First-principles data

According to r2SCAN, Sr2CaRhS6 (space group P21/c) has a density of states N(E) averaged over approximately E$_F$ ± 0.4 eV of 0.443 states/eV per atom, a VRH shear modulus G of 22.87 GPa, an E$_{VRH}$ of 60.92 GPa, a Hill-averaged Poisson ratio of 0.332, a longitudinal sound velocity v$_l$ (polycrystalline) of 4.915 km/s and a polycrystalline transverse sound velocity of 2.467 km/s.